COOH adsorbed on the MeCp-precovered Rh(111) surface (1.9 MeCp/nm²) (1.57 nm² cell) was studied in RPBE//rev-vdW-DF2 (remark: the same calculation in rev-vdW-DF2 missed its lab check on clean surfaces; the clean surface's cell may differ in width), where its change in adsorption energy from the clean surface (positive if weaker) equals 0.07 eV.